## W(s) formation from WF6(g) and 3 CH3CH(CH3)OH(g) with 3 CH3C(CH3)O(g) and 6 HF(g) as by-products
optB88-vdW//rev-vdW-DF2 results
remark: this method missed its lab check, putting depositions too far uphill
reaction energy (electronic): 5.31 eV
reaction free energy at 200 °C with each gas at 1 bar: 1.27 eV
reaction free energy at 300 °C with each gas at 1 bar: 0.51 eV
reaction free energy at 400 °C with each gas at 1 bar: -0.25 eV